Simulation summary

pristine iridium (111) substrate, Ta atom (in Cl4Ta; bonded to 4 Cl, and to 3 Ir of the surface) of the adsorbed product of the step TaCl5 → TaCl4* + Cl*, adsorbed at a surface density of 0.98 × 10¹⁴ per cm² | RPBE ΔSCF on r²SCAN+rVV10 geometries (remark: its lab check passed, but had no case like this; its calibration, in a metal, may not carry over; the product may have lower forms; less sure for a transition metal in a compound) | Ta 4f7/2 core-level binding energy relative to EF (calibrated against one experimental peak) 24.21 eV
clean cubic TaN(100) in a distorted geometry, surface Ta atom (bonded to 5 N, and to Cl of the adsorbate; 0.7 Å below the adsorbate-free surface's top heavy atom; one of 2 alike) beside intact adsorbed MoO2Cl2, adsorbed at a surface density of 0.65 × 10¹⁴ per cm² | PBEsol ΔSCF on r²SCAN+rVV10 geometries (remark: its lab check passed, but had no case like this; the thin slab distorts; the surface is metastable, as it has a lower form; the slab is probably too thin, so it may be 0.4 eV off; its calibration, in a metal, may not carry over) | Ta 4f7/2 core-level binding energy relative to EF (calibrated against one experimental peak) 23.93 eV
unpassivated silicon (100) in the p(2×2) tilted-dimer structure, Ta atom (bonded to 5 N) of intact adsorbed Ta(NMe2)5, adsorbed at a surface density of 0.85 × 10¹⁴ per cm² | PBEsol ΔSCF on r²SCAN+rVV10 geometries (remark: its lab check passed, but had no case like this; partly dissociated, with a bond stretched by over 18%; its calibration, in a metal, may not carry over; at best metastable, as a reacted form is lower; less sure, as electrons probably drifted into a level that the hole pulls down; less sure for a transition metal in a compound) | Ta 4f7/2 binding energy (referenced to the vacuum level of the adsorbate-free surface, calibrated to one measured line) 30.24 eV
pristine tantalum (110) substrate, surface Ta atom (bonded to 10 Ta, and to Cl and Al of the adsorbate; 0.1 Å above the adsorbate-free surface's top heavy atom) beside reacted AlCl3 (split into Al (on Ta) and 3 × Cl (on Ta)), adsorbed at a surface density of 0.81 × 10¹⁴ per cm² | r²SCAN ΔSCF on r²SCAN+rVV10 geometries (remark: its lab check passed, but had no case like this; other products may be lower) | Ta 4f7/2 core-level binding energy relative to EF (calibrated against one experimental peak) 22.15 eV | EB(Ta 4f7/2) − EB(substrate Ta 4f7/2) 0.58 eV | initial-state component of the Ta 4f7/2 binding energy shift with respect to the substrate line 0.66 eV | final-state contribution to the Ta 4f7/2 core-level shift relative to the substrate peak -0.08 eV
gaseous (tert-butylimido)tris(dimethylamido)tantalum (Ta(NtBu)(NMe2)3), Ta atom (bonded to 4 N), in the isolated-molecule limit | RPBE ΔSCF on r²SCAN+rVV10 geometries (remark: its lab check passed, but lacked some of these elements; its calibration, in a metal, may not carry over; less sure for a transition metal in a compound) | vacuum-referenced Ta 4f7/2 core-level binding energy calibrated against one experimental peak 28.66 eV
bare TaC (100) substrate, surface Ta atom (bonded to 5 C; 0.2 Å below the surface's top heavy atom; one of 13 alike) | RPBE ΔSCF on r²SCAN+rVV10 geometries (remark: its lab check passed, but had no case like this; its calibration, in a metal, may not carry over) | Ta 4f7/2 core-level binding energy relative to EF (calibrated against one experimental peak) 23.36 eV
CoSi₂(111) without adsorbates, its outer trilayer consisting of one Co plane between two Si planes, Ta atom (bonded to 5 N) of intact adsorbed Ta(NMe2)5, adsorbed at a surface density of 0.91 × 10¹⁴ per cm² | PBEsol ΔSCF on r²SCAN+rVV10 geometries (remark: its lab check passed, but had no case like this; its calibration, in a metal, may not carry over; at best metastable, as a reacted form is lower; less sure for a transition metal in a compound) | Ta 4f7/2 core-level binding energy relative to EF (calibrated against one experimental peak) 24.45 eV
silanol-terminated SiO₂ (α-cristobalite, (101) face) with 4.9 single ≡Si–OH sites per nm², Ta atom (in Cl3HOTa; bonded to O and 3 Cl, and to 2 O of the surface) of the adsorbed product of the step O-TaCl4* + H2O → O-TaCl3(OH)* + HCl (earlier: TaCl5 binds at O-H and loses Cl as HCl), adsorbed at a surface density of 0.61 × 10¹⁴ per cm² | r²SCAN ΔSCF on r²SCAN+rVV10 geometries (remark: its lab check passed, but had no case like this; its calibration, in a metal, may not carry over; the product may have lower forms; less sure for a transition metal in a compound) | Ta 4f7/2 binding energy (referenced to the vacuum level of the adsorbate-free surface, calibrated to one measured line) 33.23 eV
hydroxyl-terminated α-Al₂O₃(0001) at a bridging OH coverage of 15.3 nm⁻², Ta atom (bonded to 5 F, and to O of the surface) of intact adsorbed TaF5, adsorbed at a surface density of 0.73 × 10¹⁴ per cm² | PBEsol ΔSCF on r²SCAN+rVV10 geometries (remark: its lab check passed, but had no case like this; its calibration, in a metal, may not carry over; a bond of the surface opens; less sure, as electrons probably drifted into a level that the hole pulls down; less sure for a transition metal in a compound) | Ta 4f7/2 binding energy (referenced to the vacuum level of the adsorbate-free surface, calibrated to one measured line) 32.00 eV
bare NiSi(010), in the setting Pnma, whose b is the shortest axis, Ta atom (in Cl3Ta; bonded to 3 Cl, and to Si and 2 Ni of the surface) of reacted TaCl5 (split into Cl3Ta (on Ni and Si) and 2 × Cl (on Si)), coverage 0.89 per nm² | RPBE ΔSCF on r²SCAN+rVV10 geometries (remark: its lab check passed, but had no case like this; the thin slab distorts; the surface is metastable, as it has a lower form; its calibration, in a metal, may not carry over; other products may be lower; less sure for a transition metal in a compound) | Ta 4f7/2 core-level binding energy relative to EF (calibrated against one experimental peak) 24.14 eV
amorphous Si₃N₄ slab terminated by NH₂ (4.3 nm⁻²) and NH (4.3 nm⁻²), Ta atom (bonded to 5 Cl, and to N of the surface) of intact adsorbed TaCl5, adsorbed at a surface density of 0.86 × 10¹⁴ per cm² | PBEsol ΔSCF on r²SCAN+rVV10 geometries (remark: its lab check passed, but had no case like this; one small patch, and a learned potential made the glass; the surface is metastable, as it has a lower form; its calibration, in a metal, may not carry over; a bond of the surface opens; less sure, as electrons probably drifted into a level that the hole pulls down; less sure for a transition metal in a compound) | Ta 4f7/2 binding energy (referenced to the vacuum level of the adsorbate-free surface, calibrated to one measured line) 29.78 eV